First-principles data

1. TaHf2S2Se4 in Cm: rev-vdW-DF2 enthalpy of formation -1.26 eV/atom
2. TiTaHfCo6Si6 in Fmm2: r²SCAN enthalpy of formation -0.56 eV/atom
3. Hf3Ga2 in P4/mbm: PET-OMAD-S (machine-learned potential) enthalpy of formation -0.50 eV/atom
4. Y6ScAlN8 in P2/m: SevenNet-l3i5 (machine-learned potential) enthalpy of formation -1.58 eV/atom
5. CdNa2SiSeS3 in Cmm2: r²SCAN enthalpy of formation -1.03 eV/atom
6. WCrO3 in R-3c: r²SCAN enthalpy of formation -1.69 eV/atom
7. Sn2InNi4Sb in Pmm2: HSE enthalpy of formation -0.17 eV/atom
8. PbBa3O4 in Amm2: r²SCAN enthalpy of formation -2.46 eV/atom
9. C8H24Cl2AgN4O8 in P-1: rVV10 enthalpy of formation -0.19 eV/atom
10. Hf3SeTe5 in P3m1: MACE-MPA-0 (machine-learned potential) (remark: doubtful: it includes the strain energy of another functional's geometry) enthalpy of formation -0.92 eV/atom
11. MoSnS2Se2 in C2/m: r2SCAN+rVV10 enthalpy of formation -0.47 eV/atom
12. NpCs2Cl6 in Fm-3m: r²SCAN enthalpy of formation -2.34 eV/atom [measured: NpCs2Cl6 (P-3m1): formation enthalpy = -468.5 kcal/mol (298 K, solution calorimetry)]